Task: estimate the DD-RSH-CAM result for Re on Mg's site in Mg3CdTe4 [P-43m] (an ordered alloy).
Answer: no-phonon line energy for electron trapping by the defect in charge state +1 2.28 eV, reorganisation energy λ for electron capture by a centre of charge +1 0.43 eV, avg. phonon energy (e⁻ capture at q = +1) 19 meV, HR factor S, lower limit (e⁻ capture, charge state +1) 22.5, classical energy barrier to non-radiative electron capture by the defect in charge state +1 2.00 eV and photoluminescence peak energy for radiative recombination of a conduction-band electron with the defect in charge state +1 1.85 eV